formula; case; functional; remark; core-level Ir 4f7/2 binding energy (from the Fermi level, calibrated to one measured line) [eV]; core-level Ir 4f7/2 binding-energy shift (relative to the substrate's own line) [eV]
bare (111)-oriented iridium surface; "surface Ir atom (bonded to 9 Ir, and to C of the adsorbate; level with the adsorbate-free surface's top heavy atom; one of 4 alike) beside the adsorbed product of the step CCTBA → CO* + C11H10Co2O5* (CCTBA dissociates at its Co-C bond), coverage 0.98 per nm²"; RPBE ΔSCF on r²SCAN+rVV10 geometries; "its lab check passed, but had no case like this; the product may have lower forms"; 60.44; -0.37